formula	space group	system	method	remark	total spin magnetic moment of the cell [μ_B]	maximum local spin moment [μ_B]
monoclinic hafnium(IV) oxide	-	V_Hf (q = 0), supercell of 24 atoms	WC	-	4	0.806
PbGeC2	P-4m2, #115	H_i (q = 0), supercell of 32 atoms	revPBE+D3(BJ)	-	1	0.412
ordered Hf0.25Zr0.75O2	I-42m, #121	Bi_Zr (site 1 of 2), with 16.7% bismuth	SCAN	-	1	0.193
RbTlO	P4/nmm	Cl substituting for O, 1 in 8	rSCAN	doubtful: the moment doesn't fit the electron count, so bands are partly filled on this k-mesh	0.527	0.036